Computed values

| crystal | space group | system | functional | remark | result |
|---|---|---|---|---|---|
| In2Ga2AsSb3 | Pmm2 | +2% biaxial strain in the (100) plane, other dimensions held | SG4 | - | energy relative to the unstrained cell 8.128 meV/atom; mean in-plane stress, positive in tension 2.180 GPa |
| ordered PbS0.75Te0.25 | C2/m | - | PET-OMAD-S (machine-learned potential) | - | volume 27.5 Å³ per atom |
| LaYCo | Immm | at a pressure of 2 GPa | r²SCAN | without LO-TO splitting | highest zone-center phonon 187 cm⁻¹ |
| Ta2NbWS6 | R3 | - | r²SCAN | - | density of states within about 0.2 eV of the Fermi level 0.585 states/eV per atom; elastic constant C11 88.58 GPa; elastic constant C12 205.9 GPa; elastic constant C13 139.0 GPa; elastic constant C33 239.4 GPa; elastic constant C44 113.6 GPa |
| Rb2NaInCl4 | P2/m | on the lattice of Rb2NaInBr4 | HSE06 | - | calculated smallest direct gap 4.303 eV |
| MgBiO3 | R-3 | - | HISS | - | lowest optical phonon at the zone centre (negative if imaginary) 101.7 cm⁻¹ |
| NiPt3 | Pm-3m | on the lattice of TaPt3 | PBEsol+DMFT | - | largest lasting moment of a d shell in the paramagnet 0.609 μB; largest instantaneous moment of a d shell 1.080 μB; mass enhancement of the quasiparticles 1.778 |
| RuZn2Ga | P63/mmc | - | r²SCAN+SOC | - | calculated band gap 0.00 eV |